{"formula": "amorphous Sn57Ga32Si11 oxide", "xc": "r2SCAN meta-GGA", "remark": "a learned potential made the glass", "εs": 12.5}
{"formula": "amorphous Zr93La7 oxynitride with 40% N", "xc": "r2SCAN meta-GGA", "remark": "a learned potential made the glass", "εs": 27.2}
{"formula": "amorphous Sn–In–Ga–Zn–O (14.9 at.% Sn, 9.2 at.% In, 8 at.% Ga, 6.1 at.% Zn and 61.8 at.% O)", "xc": "r2SCAN meta-GGA", "remark": "a learned potential made the glass", "εs": 13.8}
{"formula": "amorphous Al34La28Si26Hf12 oxide", "xc": "r2SCAN meta-GGA", "remark": "a learned potential made the glass", "εs": 12.1}